Calculated properties

rev-vdW-DF2 on r2SCAN+rVV10 geometries gives one Cs atom on a substrate-free 1H-MoTe2 single layer with an isolated Te vacancy in the upper atomic plane of Te (remark: not checked against measurements) a permeation barrier through the sheet from the upper side, relative to the adsorption site where the atom lands of 4.78 eV and an E_b(bottom→top) through the sheet, referenced to the landing site of 4.14 eV. r2SCAN+rVV10 predicts that one Cs adatom on free-standing monolayer 1H-MoS2 with one Mo replaced by Re (remark: not checked against measurements; assumes that the spin changes freely) has an energy barrier for passing through the monolayer from the landing site of 13.47 eV and a permeation barrier across the sheet, referenced to the lowest-energy site of 13.53 eV. r2SCAN+rVV10 gives one Hf atom on free-standing monolayer 1H-MoTe2 with O in place of one Te of the upper face (remark: not checked against measurements; the top is a crossing of two electronic states; the atom pulls one of the sheet's from its place; from below, a trap on the path costs more to leave; assumes that the spin changes freely) a permeation barrier through the sheet from the upper side, relative to the adsorption site where the atom lands of 4.10 eV and an E_b(bottom→top) through the sheet, referenced to the landing site of 0.28 eV. HSE06+rVV10 on r2SCAN+rVV10 geometries gives a single Pb atom on free-standing monolayer 1H-MoS2 doped with O at both S sites of one column (remark: not checked against measurements; assumes that the spin changes freely) an energy barrier for passing through the monolayer from the landing site of 5.84 eV. HSE06-D3(BJ) on r2SCAN+rVV10 geometries predicts that one B atom on free-standing pristine monolayer 1H-WSe2 (remark: r2SCAN+rVV10 missed the one such barrier measured; bonds of the sheet break open; a lower site may be missing; the top is no saddle, but the path's highest minimum; a trap on the path costs more to leave; only between two bound sites, not for getting free; partly strain, at r2SCAN+rVV10's lattice constant) has an energy barrier for passing through the sheet from the landing site of 0.00 eV. HSE06+rVV10 on r2SCAN+rVV10 geometries gives one Fe atom on suspended single-layer 1H-MoSe2 with a vacancy cluster of one Mo plus three nearest-neighbour Se atoms, cut from the top face (remark: not checked against measurements; leaving the opening costs more) a permeation barrier through the sheet from the upper side, relative to the adsorption site where the atom lands of 0.12 eV and an E_b(bottom→top) through the sheet, referenced to the landing site of 0.04 eV. r2SCAN+rVV10 predicts that one O atom on free-standing graphene with a divacancy whose 4 rim atoms are replaced by O (remark: r2SCAN+rVV10 missed the one such barrier measured; bonds of the sheet break open; a lower site may be missing; only between two bound sites, not for getting free; changing places with one of the sheet's atoms may be far easier; changing places with one of the sheet's atoms is probably far easier) has an energy barrier for passing through the sheet from the landing site of 1.67 eV. HSE06+rVV10 on r2SCAN+rVV10 geometries gives one Zr atom on free-standing monolayer 1H-MoSe2 with a vacancy of one Mo and three of its Se neighbours (cut from the upper face) (remark: not checked against measurements; leaving the opening costs more) a permeation barrier through the sheet from the upper side, relative to the adsorption site where the atom lands of 1.12 eV and an E_b(bottom→top) through the sheet, referenced to the landing site of 1.12 eV. RPBE on r2SCAN+rVV10 geometries predicts that one Cd atom on free-standing monolayer 1H-MoTe2 with one Mo vacancy (remark: not checked against measurements; a trap on the path costs more to leave; assumes that the spin changes freely) has an energy barrier for passing through the monolayer from the landing site of 0.43 eV. RPBE on r2SCAN+rVV10 geometries gives one Zr atom on free-standing monolayer h-BN with a four-atom hole (one N and its three neighbours) whose 6 rim atoms each carry one H (remark: not checked against measurements; assumes that the spin changes freely) an energy barrier for passing through the monolayer from the landing site of 1.13 eV. RPBE-D3(0) on r2SCAN+rVV10 geometries predicts that 1H-MoS2 monolayer (free-standing) with one upper-face S replaced by O, plus one Br atom (remark: r2SCAN+rVV10 missed the one such barrier measured; bonds of the sheet break open; new bonds form within the sheet; the atom probably desorbs more easily than it passes; partly strain, at r2SCAN+rVV10's lattice constant) has a permeation barrier from above, referenced to the landing site of 8.61 eV and a translocation barrier from the lower-side landing site of 8.71 eV.